NbTeF<sub>2</sub> (P4/mmm, tetragonal)
functional: DFT-PBEsol
elastic constant C<sub>13</sub>: 20.32 GPa
elastic constant C<sub>33</sub>: 253.7 GPa
elastic constant C<sub>44</sub>: 22.93 GPa
Hill-averaged Poisson ratio: 0.324
longitudinal wave velocity of the polycrystalline aggregate: 5.381 km/s
polycrystalline transverse sound velocity: 2.746 km/s

In<sub>2</sub>ClBr (P4/mmm, tetragonal)
functional: WC
elastic constant C<sub>13</sub>: 25.11 GPa
elastic constant C<sub>33</sub>: 43.81 GPa
elastic constant C<sub>44</sub>: 10.75 GPa
Hill-averaged Poisson ratio: 0.353
longitudinal wave velocity of the polycrystalline aggregate: 2.955 km/s
polycrystalline transverse sound velocity: 1.409 km/s